| crystal | space group | functional | result |
|---|---|---|---|
| Sr2LaNbO6 | P21/c | r2SCAN | n(O 2p) per atom summed over filled states 5.0; O 2p-band center vs. VBM (occupied states) -1.50 eV |
| rhodium(IV) oxide (RhO2) | No. 205 | r2SCAN | n(Rh 4d) per atom summed over filled states 7.0; occupied Rh 4d band center relative to the Fermi level -3.41 eV; n(O 2p) per atom summed over filled states 4.8; occupied O 2p band center relative to the Fermi level -4.54 eV |
| Sr2MgWO6 | C2/m | r2SCAN | n(W 5d) per atom summed over filled states 3.1; W 5d-band center vs. VBM (occupied states) -4.16 eV; n(O 2p) per atom summed over filled states 5.1; O 2p-band center vs. VBM (occupied states) -2.07 eV |
| C18H13N3O | No. 2 | r2SCAN+rVV10 | n(N 2p) per atom summed over filled states 3.4; N 2p-band center vs. VBM (occupied states) -4.37 eV |
| BaNiPdGa | No. 160 | r2SCAN | n(Ga 4s) per atom summed over filled states 1.4; occupied Ga 4s band center relative to the Fermi level -6.75 eV; n(Ga 4p) per atom summed over filled states 2.6; occupied Ga 4p band center relative to the Fermi level -2.69 eV |
| Mg6PtIn2 | No. 189 | r2SCAN | n(Pt 5d) per atom summed over filled states 9.5; occupied Pt 5d band center relative to the Fermi level -3.42 eV; n(In 5s) per atom summed over filled states 1.6; occupied In 5s band center relative to the Fermi level -5.53 eV; n(In 5p) per atom summed over filled states 3.3; occupied In 5p band center relative to the Fermi level -2.46 eV |
| Na2Cu2TiSe4 | No. 12 | r2SCAN | n(Cu 3d) per atom summed over filled states 9.7; occupied Cu 3d band center relative to the Fermi level -2.60 eV; n(Ti 3d) per atom summed over filled states 2.7; occupied Ti 3d band center relative to the Fermi level -2.97 eV; n(Se 4p) per atom summed over filled states 4.9; occupied Se 4p band center relative to the Fermi level -3.51 eV |
| C8H4Br2O2 | No. 15 | r2SCAN+rVV10 | n(Br 4p) per atom summed over filled states 5.0; Br 4p-band center vs. VBM (occupied states) -3.09 eV |
| NaZn2(HPO4)(PO4) | No. 2 | r2SCAN | n(O 2p) per atom summed over filled states 5.1; O 2p-band center vs. VBM (occupied states) -2.91 eV |
| La2O2(SO4) | C2/c | r2SCAN | n(O 2p) per atom summed over filled states 4.8; O 2p-band center vs. VBM (occupied states) -2.41 eV |
| Y2GeO5 | C2/c | r2SCAN | n(O 2p) per atom summed over filled states 5.0; O 2p-band center vs. VBM (occupied states) -1.73 eV |
| LaCu2As2O4Se2 | No. 12 | r2SCAN | n(Se 4p) per atom summed over filled states 4.7; occupied Se 4p band center relative to the Fermi level -3.16 eV |
| Cs2PdBi2 | No. 63 | r2SCAN+rVV10 | n(Cs 5p) per atom summed over filled states 6.0; Cs 5p-band center vs. VBM (occupied states) -9.39 eV; n(Pd 4d) per atom summed over filled states 9.4; Pd 4d-band center vs. VBM (occupied states) -1.95 eV; n(Bi 6s) per atom summed over filled states 1.8; Bi 6s-band center vs. VBM (occupied states) -10.15 eV |
| Co5RuAl6 | No. 65 | r2SCAN | n(Co 3d) per atom summed over filled states 8.1; occupied Co 3d band center relative to the Fermi level -1.78 eV; n(Ru 4d) per atom summed over filled states 7.7; occupied Ru 4d band center relative to the Fermi level -2.68 eV; n(Al 3p) per atom summed over filled states 2.2; occupied Al 3p band center relative to the Fermi level -4.22 eV |
| Cu6Au5Ge | Immm | r2SCAN | n(Ge 4p) per atom summed over filled states 3.3; occupied Ge 4p band center relative to the Fermi level -4.23 eV |
| C4H10Cl2GaN | No. 14 | r2SCAN+rVV10 | n(Ga 4p) per atom summed over filled states 0.9; Ga 4p-band center vs. VBM (occupied states) -2.53 eV; n(C 2p) per atom summed over filled states 3.2; C 2p-band center vs. VBM (occupied states) -3.24 eV; n(Cl 3p) per atom summed over filled states 5.4; Cl 3p-band center vs. VBM (occupied states) -1.34 eV |
| vanthoffite Na6Mg(SO4)4 | - | r2SCAN | n(S 3p) per atom summed over filled states 1.2; S 3p-band center vs. VBM (occupied states) -5.90 eV; n(O 2p) per atom summed over filled states 5.0; O 2p-band center vs. VBM (occupied states) -2.58 eV |
| Cm5Ru2O12 | C2/m | r2SCAN | n(O 2p) per atom summed over filled states 4.8; O 2p-band center vs. VBM (occupied states) -3.39 eV |
| LaScMg2Ag4 | No. 166 | r2SCAN | n(Ag 4d) per atom summed over filled states 9.8; occupied Ag 4d band center relative to the Fermi level -5.21 eV |
| Sr3Ni3Si7 | Amm2 | r2SCAN | n(Ni 3d) per atom summed over filled states 8.9; occupied Ni 3d band center relative to the Fermi level -2.30 eV; n(Si 3p) per atom summed over filled states 3.1; occupied Si 3p band center relative to the Fermi level -3.23 eV |
| Ba4RhCuZn2 | No. 187 | r2SCAN+rVV10 | n(Zn 3d) per atom summed over filled states 10; occupied Zn 3d band center relative to the Fermi level -7.39 eV |
| Ac2NSBr | No. 12 | r2SCAN+rVV10 | n(Ac 6d) per atom summed over filled states 1.6; Ac 6d-band center vs. VBM (occupied states) -2.54 eV; n(Ac 5f) per atom summed over filled states 0.4; Ac 5f-band center vs. VBM (occupied states) -2.26 eV; n(N 2p) per atom summed over filled states 3.8; N 2p-band center vs. VBM (occupied states) -0.92 eV |
| Sm3Si6N11 | No. 100 | r2SCAN | n(Sm 5d) per atom summed over filled states 1.4; Sm 5d-band center vs. VBM (occupied states) -2.72 eV; n(Si 3p) per atom summed over filled states 1.1; Si 3p-band center vs. VBM (occupied states) -4.97 eV; n(N 2p) per atom summed over filled states 4.5; N 2p-band center vs. VBM (occupied states) -3.17 eV |
| K3AlP2 | P-1 | r2SCAN+rVV10 | n(K 3p) per atom summed over filled states 6.0; K 3p-band center vs. VBM (occupied states) -14.76 eV; n(Al 3p) per atom summed over filled states 1.9; n(P 3p) per atom summed over filled states 4.4; P 3p-band center vs. VBM (occupied states) -1.59 eV |
| Ca2Au2AsP | No. 187 | r2SCAN | n(Au 5d) per atom summed over filled states 9.6; occupied Au 5d band center relative to the Fermi level -5.78 eV; n(As 4s) per atom summed over filled states 1.8; occupied As 4s band center relative to the Fermi level -11.98 eV; n(As 4p) per atom summed over filled states 4.5; occupied As 4p band center relative to the Fermi level -3.82 eV |
| ZnPtO3 | R-3 | r2SCAN | n(Zn 3d) per atom summed over filled states 9.9; Zn 3d-band center vs. VBM (occupied states) -5.14 eV; n(Pt 5d) per atom summed over filled states 7.6; Pt 5d-band center vs. VBM (occupied states) -3.67 eV; n(O 2p) per atom summed over filled states 5.0; O 2p-band center vs. VBM (occupied states) -3.97 eV |
| YSc2Mg6 | No. 191 | r2SCAN | n(Y 4d) per atom summed over filled states 2.8; occupied Y 4d band center relative to the Fermi level -1.22 eV; n(Sc 3d) per atom summed over filled states 2.0; occupied Sc 3d band center relative to the Fermi level -0.90 eV |
| TiV4Mo | No. 216 | r2SCAN | n(Ti 3d) per atom summed over filled states 2.8; occupied Ti 3d band center relative to the Fermi level -1.00 eV; n(V 3d) per atom summed over filled states 4.0; occupied V 3d band center relative to the Fermi level -1.19 eV; n(Mo 4d) per atom summed over filled states 5.4; occupied Mo 4d band center relative to the Fermi level -1.50 eV |
| Ag14ZnIn | No. 38 | r2SCAN | n(In 5p) per atom summed over filled states 2.9; occupied In 5p band center relative to the Fermi level -3.43 eV |
| ScHf2Co3 | No. 123 | r2SCAN | n(Sc 3d) per atom summed over filled states 1.9; occupied Sc 3d band center relative to the Fermi level -1.87 eV; n(Hf 5d) per atom summed over filled states 3.2; occupied Hf 5d band center relative to the Fermi level -2.56 eV; n(Co 3d) per atom summed over filled states 7.8; occupied Co 3d band center relative to the Fermi level -2.21 eV |
| C10H8BiCl3N2 | P-1 | r2SCAN+rVV10 | n(N 2p) per atom summed over filled states 3.6; N 2p-band center vs. VBM (occupied states) -4.46 eV; n(H 1s) per atom summed over filled states 0.7; H 1s-band center vs. VBM (occupied states) -5.83 eV; n(Bi 6s) per atom summed over filled states 2.0; Bi 6s-band center vs. VBM (occupied states) -8.62 eV |
| Rb2CuMgCl5 | Cmc21 | r2SCAN+rVV10 | n(Rb 4p) per atom summed over filled states 6.0; Rb 4p-band center vs. VBM (occupied states) -11.02 eV; n(Cu 3d) per atom summed over filled states 9.9; Cu 3d-band center vs. VBM (occupied states) -0.80 eV; n(Cl 3p) per atom summed over filled states 5.7; Cl 3p-band center vs. VBM (occupied states) -4.07 eV |